Calculated properties

RPBE predicts that W diffusion along the (21-31) twin boundary in hcp Ru (remark: the same calculation in r2SCAN missed its lab check) has a ΔE_sub of W relative to the most stable W state there of 0.00 eV, an energy of the W–vacancy pair on the Ru lattice sites above the W ground-state configuration there of 1.24 eV and a relative energy of the W interstitial or interstitialcy, referenced to the most stable W state there of 1.55 eV.